Calculated properties

Compound & Space group & System & Functional & Result \\
\hline
AlO3Y & P3m1, trigonal & -1% biaxial strain in the (0001) plane & GAM & E_strained − E_unstrained 2.522 meV atom⁻¹; average in-plane stress (tensile positive) -3.119 GPa \\
Al4P3Sb & Amm2 & -1.2% uniaxial strain along [100] & r2SCAN & E_strained − E_unstrained 1.266 meV atom⁻¹; uniaxial tensile stress (negative in compression) -1.500 GPa \\
Ga2AlNP2 & Imm2 & -1% biaxial strain in the (001) plane & r2SCAN & E_strained − E_unstrained 1.917 meV atom⁻¹; average in-plane stress (tensile positive) -1.843 GPa \\
GaInMgO4 & R3m, rhombohedral & -3% biaxial strain in the (0001) plane & r2SCAN & E_strained − E_unstrained 21.32 meV atom⁻¹; average in-plane stress (tensile positive) -10.02 GPa \\
OZn & - & +3% shear strain between [1-100] and [11-20] & BLYP & E_strained − E_unstrained 2.499 meV atom⁻¹; τ 1.127 GPa \\
hcp Ru & P63/mmc & -1.5% uniaxial strain along [0001] & EAM (force field) & E_strained − E_unstrained 5.177 meV atom⁻¹; uniaxial tensile stress (negative in compression) -8.147 GPa \\
AlCoNbNi & F-43m, cubic & -1% uniaxial strain along [111] & SevenNet-l3i5 (machine-learned potential) & E_strained − E_unstrained -0.236 meV atom⁻¹; uniaxial tensile stress (negative in compression) -1.132 GPa \\
BPSi2 & I-42d, tetragonal & +2.4% uniaxial strain along [100], other dimensions held & PET-MAD-S 1.6+D3(BJ) (machine-learned potential) & E_strained − E_unstrained 5.647 meV atom⁻¹; uniaxial tensile stress (negative in compression) 4.915 GPa \\
Al2BP3 & I-4m2, tetragonal & +2.25% shear strain between [001] and [110] & LDA & E_strained − E_unstrained 1.897 meV atom⁻¹; τ 1.586 GPa \\
wurtzite BeO & P63mc, hexagonal & +3.6% shear strain between [11-20] and [0001] & r2SCAN & E_strained − E_unstrained 4.084 meV atom⁻¹; τ 5.270 GPa \\
TiSi2-type Al2Ru & - & -2% biaxial strain in the (001) plane & r2SCAN & E_strained − E_unstrained 14.30 meV atom⁻¹; average in-plane stress (tensile positive) -8.730 GPa \\
normal spinel Al2MgO4 & - & -0.8% biaxial strain in the (111) plane & PET-MAD-S 1.6+D3(BJ) (machine-learned potential) & E_strained − E_unstrained 1.774 meV atom⁻¹; average in-plane stress (tensile positive) -3.785 GPa \\
MgO8P2Sn & C2/m, monoclinic & -1% biaxial strain in the (100) plane & r2SCAN & E_strained − E_unstrained 1.656 meV atom⁻¹; average in-plane stress (tensile positive) -2.374 GPa \\
CdCu2SSe3Si & Cm, monoclinic & +1.6% uniaxial strain along [100] & r2SCAN & E_strained − E_unstrained 1.290 meV atom⁻¹; uniaxial tensile stress (negative in compression) 1.192 GPa \\
TiNiGe & Pnma & -0.75% biaxial strain in the (001) plane & AM05 & E_strained − E_unstrained 1.508 meV atom⁻¹; average in-plane stress (tensile positive) -2.346 GPa \\
AsBiO4 & I41/a, tetragonal & -1.5% biaxial strain in the (110) plane, other dimensions held & LDA & E_strained − E_unstrained 5.975 meV atom⁻¹; average in-plane stress (tensile positive) -5.319 GPa \\